an orthorhombic (Pca2_1) ZrO₂(111) ferroelectric capacitor with Ru(0001) electrodes at zero bias (8-cation-plane film, Ru (hcp) strained to match, abrupt contacts, single-domain state, P vs. cubic fluorite) was studied in r2SCAN+rVV10 (remark: not checked against measurements), where its out-of-plane internal field E_int in the film (positive if parallel to the polarization) equals 1.3 MV/cm. Within r2SCAN+rVV10, an O vacancy near the interface of SiO2 on relaxed Si0.25Ge0.75(001) (1.4 Å into the amorphous SiO2 from interface 1, total charge 0, reaction: Si-Si + H2 → Si-H + H-Si) (remark: one path at one site in one model; the products have a lower arrangement; not checked against measurements) is found to have a ΔEFS vs. neutral site + H₂(g) of 0.67 eV.